When the recoil ejection of HfF from the surface of fluorinated monoclinic HfO2(001), with 7.6 bridging F per nm², then modified (added HF: 0.9 per nm²) (outward normal recoil of the entire HfF group, E = 14.12 eV (4 Hf-O + 2 Hf-F bonds to the substrate, Hf depth 1.74 Å from the topmost atom), 1.06 nm² lateral cell, 0 K, 1 trajectory, ejected fragment = kicked atoms + ligands carried along − any that split off) is calculated with r2SCAN molecular dynamics (remark: may be off, as the trajectory didn't conserve energy well), the normal-component kinetic energy of the leaving fragment at 14.8 fs is 12.61 eV, the normal-component kinetic energy of the leaving fragment at 29.8 fs is 10.52 eV, the normal-component kinetic energy of the leaving fragment at 46.3 fs is 8.21 eV, the normal-component kinetic energy of the leaving fragment at 64.3 fs is 5.84 eV, the normal-component kinetic energy of the leaving fragment at 88.3 fs is 3.52 eV and the normal-component kinetic energy of the leaving fragment at 119.8 fs is 1.97 eV.